- silicon dangling bond with two Si neighbors and one O neighbor, near the interface between Si(001) and HfSiO4, 0.6 Å into the Si from interface 2, the lower (001) face of Si against HfSiO4, total charge 0, reaction: Si-H + HF → Si-F + H2: DFT-r2SCAN (remark: one path at one site in one model; an end point may not be fully relaxed; not checked against measurements) energy of the initial state with respect to a lone neutral passivated site and a free HF molecule -0.30 eV, final-state energy relative to the isolated neutral passivated site and gas-phase HF -1.09 eV, reaction energy at infinite separation of reactants and products -1.26 eV
- SiH4* dissociating to SiH3* + H* on Rh(111) at 2.5 Me-amd/nm², 1.57 nm² cell, Me-amd: N,N'-dimethylacetamidinate: harmonic transition-state theory on rev-vdW-DF2 (remark: this method missed its lab check on clean surfaces' barriers; a bond is so stretched that an adsorbate may be little more than its pieces; the path may rise further; only an estimate, as no saddle converged) log10 of the reverse rate constant in s⁻¹ at 300 °C, per site at unit coverages -11.3